At the PBEsol level, a two-dimensional crystal of Re1 S4 Ti1 shows an E$_{vac}$ − E$_F$ of 5.83 eV.